Computed values

Calculations on cubic MgZn3S4 [P-43m, cubic] with r2SCAN yield a volume of 20.3 Å³/atom.
With HSE06, we obtain for monoclinic RbNa2ScCl6 [C2, monoclinic] a calculated least direct gap of 5.85 eV and a calculated band gap with spin-orbit coupling of 5.80 eV.
Calculations on orthorhombic GaGeI [Cmcm, orthorhombic] with r2SCAN+rVV10 yield a lattice thermal conductivity in its best direction at 300 K by the Boltzmann equation in r2SCAN of 10.07 W/(m K).
Calculations on orthorhombic ZnBeO2 [Pna2_1, orthorhombic] with r2SCAN yield a calculated band gap of 3.53 eV.